Calculated properties

At the PET-OMat-S (machine-learned potential) level, trigonal magnesium silver chloride MgAgCl3 (No. 162) shows an arithmetic mean of the Voigt and Reuss shear moduli of 7.48 GPa, a VRH Young's modulus of 19.32 GPa, an elastic constant C11 of 52.83 GPa, an elastic constant C12 of 24.43 GPa, an elastic constant C13 of 2.18 GPa and an elastic constant C33 of 14.24 GPa.

According to MACE-MPA-0 (machine-learned potential), rhombohedral strontium lutetium oxide Sr3Lu4O9 (No. 146) has an arithmetic mean of the Voigt and Reuss shear moduli of 56.64 GPa, a VRH Young's modulus of 146.5 GPa, an elastic constant C11 of 209.9 GPa, an elastic constant C12 of 93.69 GPa, an elastic constant C13 of 55.64 GPa and an elastic constant C33 of 234.1 GPa.

At the EAM (force field) level, tetragonal intermetallic AuCu3Al2 (No. 141) shows an arithmetic mean of the Voigt and Reuss shear moduli of 33.16 GPa, a VRH Young's modulus of 90.36 GPa, an elastic constant C11 of 135.6 GPa, an elastic constant C12 of 96.95 GPa, an elastic constant C13 of 97.91 GPa and an elastic constant C33 of 130.7 GPa.

According to PET-MAD-S 1.6 (machine-learned potential), monoclinic lanthanum yttrium oxide LaYO3 (No. 12) has an arithmetic mean of the Voigt and Reuss shear moduli of 34.81 GPa, a VRH Young's modulus of 95.31 GPa, a mixing enthalpy with respect to P-3m1 La2O3 and P-3m1 Y2O3 of 32.27 meV per atom, a Poisson's ratio (Hill) of 0.369, a longitudinal sound speed in the polycrystalline material of 5.243 km/s and a v_t (polycrystal) of 2.388 km/s.

According to PET-OMat-S (machine-learned potential), monoclinic intermetallic Ir2Co2NiAl5 (No. 10) has an arithmetic mean of the Voigt and Reuss shear moduli of 89.10 GPa, a VRH Young's modulus of 230.8 GPa, a Poisson's ratio (Hill) of 0.295, a longitudinal sound speed in the polycrystalline material of 5.784 km/s, a v_t (polycrystal) of 3.118 km/s and a Debye temperature (elastic) of 445.2 K.

According to MACE-MPA-0 (machine-learned potential), monoclinic ScInSi2O7 (No. 5) has an arithmetic mean of the Voigt and Reuss shear moduli of 64.73 GPa, a VRH Young's modulus of 169.8 GPa, a highest Gamma-point phonon wavenumber of the calculated cell of 1083 cm^-1, a Poisson's ratio (Hill) of 0.311, a longitudinal sound speed in the polycrystalline material of 7.630 km/s and a v_t (polycrystal) of 3.992 km/s.

At the PET-OMAD-S (machine-learned potential) level, orthorhombic intermetallic Ta2MoZnGa (No. 26) shows an arithmetic mean of the Voigt and Reuss shear moduli of 97.07 GPa, a VRH Young's modulus of 250.3 GPa, a highest Gamma-point phonon wavenumber of the calculated cell of 319.0 cm^-1, a Poisson's ratio (Hill) of 0.289, a longitudinal sound speed in the polycrystalline material of 5.077 km/s and a v_t (polycrystal) of 2.764 km/s.

According to PET-OMat-S (machine-learned potential), trigonal KMgSbBr6 (No. 149) has an arithmetic mean of the Voigt and Reuss shear moduli of 4.98 GPa, a VRH Young's modulus of 13.15 GPa, an elastic constant C11 of 26.93 GPa, an elastic constant C12 of 14.07 GPa, an elastic constant C13 of 8.00 GPa and an elastic constant C33 of 11.16 GPa.

At the SevenNet-l3i5 (machine-learned potential) level, monoclinic LaBiO2Se (No. 11) shows an arithmetic mean of the Voigt and Reuss shear moduli of 23.80 GPa, a VRH Young's modulus of 64.07 GPa, a Poisson's ratio (Hill) of 0.346, a longitudinal sound speed in the polycrystalline material of 3.774 km/s, a v_t (polycrystal) of 1.831 km/s and a Debye temperature (elastic) of 220.4 K.

At the MACE-MPA-0 (machine-learned potential) level, orthorhombic tungsten titanium silicide WTiSi2 (No. 31) (remark: doubtful: it relaxed to a cell whose proportions differ from the given one's by over 8%) shows an arithmetic mean of the Voigt and Reuss shear moduli of 76.46 GPa, a VRH Young's modulus of 200.0 GPa, a Poisson's ratio (Hill) of 0.308, a longitudinal sound speed in the polycrystalline material of 5.752 km/s, a v_t (polycrystal) of 3.031 km/s and a Debye temperature (elastic) of 415.1 K.

According to EAM (force field), rhombohedral intermetallic Co2PtNi2 (No. 166) has an arithmetic mean of the Voigt and Reuss shear moduli of 61.67 GPa, a VRH Young's modulus of 165.7 GPa, an elastic constant C11 of 274.4 GPa, an elastic constant C12 of 135.2 GPa, an elastic constant C13 of 116.1 GPa and an elastic constant C33 of 299.9 GPa.

According to PET-MAD-S 1.6 (machine-learned potential), tetragonal NaBaAgSnSe4 (No. 82) has an arithmetic mean of the Voigt and Reuss shear moduli of 13.87 GPa, a VRH Young's modulus of 36.40 GPa, an elastic constant C11 of 59.35 GPa, an elastic constant C12 of 28.04 GPa, an elastic constant C13 of 21.79 GPa and an elastic constant C33 of 38.85 GPa.

At the SevenNet-0 (machine-learned potential) level, hexagonal intermetallic GdNiAl (No. 189) shows an arithmetic mean of the Voigt and Reuss shear moduli of 21.99 GPa, a VRH Young's modulus of 61.08 GPa, an elastic constant C11 of 118.1 GPa, an elastic constant C12 of 70.89 GPa, an elastic constant C13 of 84.90 GPa and an elastic constant C33 of 107.2 GPa.

According to PET-MAD-S 1.6+D3(BJ) (machine-learned potential), monoclinic ordered In0.2Al0.8P0.4Sb0.6 (No. 8) has an arithmetic mean of the Voigt and Reuss shear moduli of 31.97 GPa, a VRH Young's modulus of 81.53 GPa, a highest Gamma-point phonon wavenumber of the calculated cell of 404.4 cm^-1, a Poisson's ratio (Hill) of 0.275, a Vickers hardness H_V from an empirical formula of 4.828 GPa and a longitudinal sound speed in the polycrystalline material of 4.977 km/s.

According to DFT-r2SCAN, monoclinic potassium thallium indium chloride K4TlInCl6 (No. 12) has an arithmetic mean of the Voigt and Reuss shear moduli of 8.65 GPa, a VRH Young's modulus of 22.68 GPa, a mixing enthalpy with respect to Immm K2TlCl3 and Immm K2InCl3 of -0.015 meV per atom, a Poisson's ratio (Hill) of 0.311, a longitudinal sound speed in the polycrystalline material of 3.244 km/s and a v_t (polycrystal) of 1.699 km/s.

At the SevenNet-l3i5+D3(BJ) (machine-learned potential) level, monoclinic Sc4GeO8 (No. 12) shows an arithmetic mean of the Voigt and Reuss shear moduli of 50.86 GPa, a VRH Young's modulus of 134.2 GPa, a Poisson's ratio (Hill) of 0.320, a longitudinal sound speed in the polycrystalline material of 6.899 km/s, a v_t (polycrystal) of 3.551 km/s and a Debye temperature (elastic) of 516.5 K.

According to PET-OMat-S (machine-learned potential), rhombohedral ordered Zr0.5Ti0.5As (No. 160) has an arithmetic mean of the Voigt and Reuss shear moduli of 64.30 GPa, a VRH Young's modulus of 162.9 GPa, an elastic constant C11 of 186.4 GPa, an elastic constant C12 of 58.82 GPa, an elastic constant C13 of 93.87 GPa and an elastic constant C33 of 189.1 GPa.

According to MACE-MPA-0 (machine-learned potential), Hf3ZrTi2Ge3 (Amm2) has an arithmetic mean of the Voigt and Reuss shear moduli of 70.72 GPa, a VRH Young's modulus of 182.7 GPa, a highest Gamma-point phonon wavenumber of the calculated cell of 262.6 cm^-1, a mixing enthalpy with respect to P-62m HfTiGe and P-62m HfZrGe of 11.68 meV per atom, a Poisson's ratio (Hill) of 0.292 and a longitudinal sound speed in the polycrystalline material of 5.028 km/s.

At the SevenNet-l3i5 (machine-learned potential) level, orthorhombic intermetallic Ta5Au (No. 65) shows an arithmetic mean of the Voigt and Reuss shear moduli of 24.75 GPa, a VRH Young's modulus of 71.24 GPa, a highest Gamma-point phonon wavenumber of the calculated cell of 141.7 cm^-1, a Poisson's ratio (Hill) of 0.439, a longitudinal sound speed in the polycrystalline material of 3.688 km/s and a v_t (polycrystal) of 1.217 km/s.

According to MACE-MPA-0 (machine-learned potential), YZrGe (I4/mmm) has an arithmetic mean of the Voigt and Reuss shear moduli of 44.64 GPa, a VRH Young's modulus of 111.0 GPa, an elastic constant C11 of 115.6 GPa, an elastic constant C12 of 62.71 GPa, an elastic constant C13 of 41.73 GPa and an elastic constant C33 of 126.4 GPa.

According to PET-OMat-S (machine-learned potential), monoclinic Cu2CdGeSSe3 (No. 8) has an arithmetic mean of the Voigt and Reuss shear moduli of 22.94 GPa, a VRH Young's modulus of 60.92 GPa, a Poisson's ratio (Hill) of 0.328, a longitudinal sound speed in the polycrystalline material of 4.123 km/s, a v_t (polycrystal) of 2.087 km/s and a Debye temperature (elastic) of 245.3 K.

At the PET-OMAD-S (machine-learned potential) level, Cu2ZnSnSeTe3 (Cm) shows an arithmetic mean of the Voigt and Reuss shear moduli of 20.34 GPa, a VRH Young's modulus of 54.17 GPa, a Poisson's ratio (Hill) of 0.331, a longitudinal sound speed in the polycrystalline material of 3.660 km/s, a v_t (polycrystal) of 1.838 km/s and a Debye temperature (elastic) of 205.5 K.

At the PET-OMAD-S (machine-learned potential) level, HfTi7S8 (P-6m2) shows an arithmetic mean of the Voigt and Reuss shear moduli of 106.5 GPa, a VRH Young's modulus of 255.8 GPa, an elastic constant C11 of 237.7 GPa, an elastic constant C12 of 69.23 GPa, an elastic constant C13 of 89.93 GPa and an elastic constant C33 of 329.9 GPa.

According to DFT-PBEsol, Nowotny–Juza LiMgAs has an arithmetic mean of the Voigt and Reuss shear moduli of 37.40 GPa, a VRH Young's modulus of 89.48 GPa, an elastic constant C11 of 96.81 GPa, an elastic constant C12 of 25.27 GPa, an elastic constant C44 of 38.52 GPa and a Poisson's ratio (Hill) of 0.196.

According to PET-OMat-S (machine-learned potential), trigonal strontium calcium nitride SrCa2N2 (No. 164) has an arithmetic mean of the Voigt and Reuss shear moduli of 28.28 GPa, a VRH Young's modulus of 73.64 GPa, an elastic constant C11 of 117.6 GPa, an elastic constant C12 of 44.00 GPa, an elastic constant C13 of 48.60 GPa and an elastic constant C33 of 64.40 GPa.

At the PET-MAD-S 1.6 (machine-learned potential) level, W4AlSe8 (F-43m) (remark: doubtful: the cell is unstable against strain in DFT) shows an arithmetic mean of the Voigt and Reuss shear moduli of 48.29 GPa, a VRH Young's modulus of 123.8 GPa, an elastic constant C11 of 147.7 GPa, an elastic constant C12 of 67.58 GPa, an elastic constant C44 of 54.71 GPa and a Poisson's ratio (Hill) of 0.281.

According to PET-OMat-S (machine-learned potential), triclinic intermetallic Fe5NiIr5Ga (No. 1) (remark: not the ground state) has an arithmetic mean of the Voigt and Reuss shear moduli of 131.4 GPa, a VRH Young's modulus of 315.4 GPa, a highest Gamma-point phonon wavenumber of the calculated cell of 282.1 cm^-1, a mixing enthalpy with respect to C2/m Fe5Ni6Ga and C2/m Fe5Ir6Ga of 14.59 meV per atom, a Poisson's ratio (Hill) of 0.200 and a longitudinal sound speed in the polycrystalline material of 4.813 km/s.

At the MACE-MPA-0 (machine-learned potential) level, orthorhombic ordered SrSe0.75Te0.25 (No. 47) shows an arithmetic mean of the Voigt and Reuss shear moduli of 25.40 GPa, a VRH Young's modulus of 62.30 GPa, a highest Gamma-point phonon wavenumber of the calculated cell of 152.1 cm^-1, a Poisson's ratio (Hill) of 0.227, a longitudinal sound speed in the polycrystalline material of 3.991 km/s and a v_t (polycrystal) of 2.373 km/s.

According to SevenNet-l3i5 (machine-learned potential), monoclinic Sc8RuPtPd4Zn2 (No. 12) has an arithmetic mean of the Voigt and Reuss shear moduli of 19.13 GPa, a VRH Young's modulus of 54.09 GPa, a highest Gamma-point phonon wavenumber of the calculated cell of 229.8 cm^-1, a mixing enthalpy with respect to R-3m Sc4RuPd2Zn and R-3m Sc4PtPd2Zn of -3.537 meV per atom, a Poisson's ratio (Hill) of 0.413 and a longitudinal sound speed in the polycrystalline material of 4.325 km/s.

According to EAM (force field), orthorhombic intermetallic NiAu5Cu6 (No. 65) has an arithmetic mean of the Voigt and Reuss shear moduli of 31.30 GPa, a VRH Young's modulus of 86.36 GPa, a Poisson's ratio (Hill) of 0.379, a longitudinal sound speed in the polycrystalline material of 3.380 km/s, a v_t (polycrystal) of 1.490 km/s and a Debye temperature (elastic) of 207.8 K.

At the PET-OMat-S (machine-learned potential) level, monoclinic Y4SnSbSeS (No. 10) shows an arithmetic mean of the Voigt and Reuss shear moduli of 34.71 GPa, a VRH Young's modulus of 88.10 GPa, a highest Gamma-point phonon wavenumber of the calculated cell of 214.9 cm^-1, a mixing enthalpy with respect to P2/m Y4SnSbSe2 and P2/m Y4SnSbS2 of 2.281 meV per atom, a Poisson's ratio (Hill) of 0.269 and a longitudinal sound speed in the polycrystalline material of 4.442 km/s.

At the PET-OMat-S (machine-learned potential) level, monoclinic Na2LaYTe2S2 (No. 10) shows an arithmetic mean of the Voigt and Reuss shear moduli of 19.35 GPa, a VRH Young's modulus of 48.07 GPa, a highest Gamma-point phonon wavenumber of the calculated cell of 227.1 cm^-1, a Poisson's ratio (Hill) of 0.242, a longitudinal sound speed in the polycrystalline material of 3.713 km/s and a v_t (polycrystal) of 2.166 km/s.